First-principles data

DFT-r2SCAN run on A15 Nb3Sn (space group Pm-3n, cubic) finished: density = 8.841 g/cc, mean NN distance = 2.731 Å, a-axis length = 5.305 Å, mean separation ⟨d⟩ between niobium and its 14 closest neighbors = 3.083 Å [measured: density 8.92 g/cm³ (Cr3Si type, from X-ray cell, X-ray density), a = 5.28 Å (Cr3Si type (cP8), Nb-rich side)]
DFT-r2SCAN run on ScCuSi (space group Pnma, orthorhombic) finished: density = 4.848 g/cc, mean NN distance = 2.521 Å, a-axis length = 6.562 Å, unit-cell edge length b = 3.976 Å, c-axis lattice parameter = 7.173 Å, mean separation ⟨d⟩ between scandium and its 16 closest neighbors = 3.041 Å [measured: density 4.81 g/cm³ (TiNiSi type, X-ray density, X-ray diffraction)]